First-principles data

| crystal | system | method | remark | result |
|---|---|---|---|---|
| initially clean Ir(111) after adsorption of 11.8 Cl atoms per nm² | removal of one surface atom as IrCl3(g), 0.76 nm² cell | r²SCAN+rVV10 | not checked against measurements; a rebuilt layer, which a real surface needn't reach; an upper bound | removal energy (at the easiest site found, with any ligands taken from the surface) 2.98 eV |
| amorphous mixed oxide of indium, gallium and zinc in the atomic proportions 5:1:3 | O atom (bonded to 2 In and 2 Zn; 3.04 Å from the defect) at an O vacancy (charge 0; the missing O was bonded to 2 In and 2 Zn; nearest metals Zn at 1.7 Å, Zn at 1.8 Å, In at 2.4 Å, In at 2.7 Å and Zn at 2.7 Å) | LAK on r²SCAN geometries | such values missed their lab check; a learned potential made the glass | quadrupole coupling C_Q of ¹⁷O -1.75 MHz |